{"formula": "Ge2OF5", "sg": "C2/m", "xc": "GGA-PBE", "remark": "doubtful: it includes the strain energy of another functional's geometry", "enthalpy of formation [eV per atom]": -2.13}
{"formula": "Al2PAs", "sg": "R3m", "xc": "GGA-PBEsol", "remark": "doubtful: it includes the strain energy of another functional's geometry", "enthalpy of formation [eV per atom]": -0.49}
{"formula": "Ge2Sb2Te5", "sg": "P1", "case": "P1 chemical order, 56% hetero-pairs", "xc": "r²SCAN", "remark": "doubtful: it includes the strain energy of another functional's geometry", "enthalpy of formation [eV per atom]": -0.05, "expt.": "Ge2Sb2Te5 (layered tetradymite-like, P-3m1): formation enthalpy = -96.16 kJ/mol, or -0.1107 eV/atom (298 K, silver-saturated, extrapolated from 455-505 K, EMF of galvanic cells)"}
{"formula": "Sc2CoSiN4", "sg": "P-6m2", "xc": "GGA-PBE", "enthalpy of formation [eV per atom]": -0.70}